Compound; Space group; Functional; Result
Lu1 O4 Os1; No. 2; DFT-r2SCAN; "number of 2p electrons per oxygen atom in filled states 4.9; normalized first moment of the occupied O 2p projected density of states about the VBM -4.05 eV"
C15H12CrN2O2S2; No. 2; r2SCAN+rVV10; "number of 2p electrons per carbon atom in filled states 2.7; normalized first moment of the occupied C 2p projected density of states about the VBM -5.17 eV; number of 2p electrons per oxygen atom in filled states 4.5; normalized first moment of the occupied O 2p projected density of states about the VBM -6.11 eV; number of 3p electrons per sulfur atom in filled states 3.5; normalized first moment of the occupied S 3p projected density of states about the VBM -4.70 eV"
FeRh5; C2/m; DFT-r2SCAN; "number of 3d electrons per iron atom in filled states 6.4; occupied Fe 3d band center relative to the Fermi level -3.66 eV; number of 4d electrons per rhodium atom in filled states 8.2; occupied Rh 4d band center relative to the Fermi level -3.00 eV"
C2H6N8O4; No. 2; r2SCAN+rVV10; "number of 2p electrons per carbon atom in filled states 2.6; normalized first moment of the occupied C 2p projected density of states about the VBM -5.42 eV; number of 1s electrons per hydrogen atom in filled states 0.6; normalized first moment of the occupied H 1s projected density of states about the VBM -6.54 eV; number of 2p electrons per oxygen atom in filled states 4.4; normalized first moment of the occupied O 2p projected density of states about the VBM -3.21 eV"